Crystal	System	Theory	Remark	Spin-resolved specific resistance (spin up) [fΩ m²]	Spin-down channel area-specific resistance [fΩ m²]
Mn segregated at the fcc Rh Σ5 (310)[001] symmetric tilt GB	substitutional at Rh site, 4.38 solute atoms/nm²	PBEsol + Landauer transport	the same calculation in r2SCAN missed its lab check on pure metals' clean boundaries; the solute changed the boundary's structure; what a magnetic solute adds depends strongly on the functional; may not be converged	1.23	1.04
fcc Cu Σ9 (221)[1$\bar{1}$0] symmetrical tilt grain boundary containing Co	substitutional at Cu site, 5.21 solute atoms/nm²	PBEsol + Landauer transport	the same calculation in r2SCAN missed its lab check on pure metals' clean boundaries; the solute hardly binds there; the solute's site lies off the boundary plane; what a magnetic solute adds depends strongly on the functional	0.560	1.70
Σ13 (31-40)[0001] symmetric tilt grain boundary in hcp Ti	-	LDA + Landauer transport	the same calculation in r2SCAN missed its lab check; a lower structure may exist; its magnetic state is unsure	4.25	4.25
bcc Mo Σ9 (114)[1$\bar{1}$0] symmetrical tilt grain boundary containing Mn	substitutional at Mo site, 4.75 solute atoms/nm²	LDA + Landauer transport	the same calculation in r2SCAN missed its lab check on pure metals' clean boundaries; what a magnetic solute adds depends strongly on the functional; the functionals differ on the solute's moment; may not be converged; its magnetic state is unsure	1.68	1.68
Co occupying Al sites at a symmetric tilt boundary in CsCl-type RuAl (Σ = 5, boundary plane (310), tilt axis [001])	3.55 solutes per nm² of boundary	LDA + Landauer transport	the same calculation in r2SCAN missed its lab check on pure metals' clean boundaries; what a magnetic solute adds depends strongly on the functional; may not be converged	4.49	4.69